{"formula": "2H-MoTe₂", "sg": "P6₃/mmc, No. 194", "case": "Ge-for-Mo substitution", "xc": "r²SCAN+rVV10", "remark": "this charge state isn't settled", "germanium Bader net charge at a total defect charge of +1 [e]": 0.18}
{"formula": "Al4Sb3As", "sg": "P-43m", "case": "Ge on Sb's site, an ordered alloy", "xc": "r²SCAN+rVV10", "germanium Bader net charge at a total defect charge of 0 [e]": -2.01, "germanium Bader net charge at a total defect charge of -1 [e]": -2.26}